Calculated properties

Calculations on CsNa<sub>2</sub>VSe<sub>4</sub> in I-42m with PET-OMat-S+D3(BJ) (machine-learned potential) yield a shear modulus (Hill average) of 8.59 GPa, a Young's modulus (Hill average) of 22.77 GPa, an elastic constant C11 of 41.40 GPa, an elastic constant C12 of 21.37 GPa, an elastic constant C13 of 11.17 GPa and an elastic constant C33 of 30.36 GPa.
With vdW-DF2, we obtain for Zr<sub>5</sub>AlC<sub>2</sub> in P-6m2 a volume of 19.0 Å³ per atom.
Calculations on LiVO<sub>3</sub> (lithium metavanadate) in R-3 with hybrid DFT (HSE06) yield a density of 3.630 g/cm³, a mean distance to the nearest neighbour of 1.777 Å, a lattice constant a of 4.881 Å, a lattice constant c of 14.08 Å and a mean distance from the Li site to its 6 nearest neighbours of 2.132 Å. When LiVO3 (monoclinic, C2/c) is measured, the density is 3.0005 g/cm³.
Calculations on Mn<sub>6</sub>CO<sub>2</sub> in P-31m (under an applied pressure of 10 GPa) with DFT-PBEsol yield a net moment of 1.40 μB per atom.